Simulation summary

Within ωB97X-D3(BJ), gaseous TaCl4(OAc)⁺ (doublet, cation of: (acetato)tetrachlorotantalum) is found to have a smallest angle between Ta–Cl and Ta–O bonds at the same Ta atom of 84 °, a ∠(Cl–Ta–O)_max of 154 ° and an oxygen–tantalum–oxygen angle of 62 °.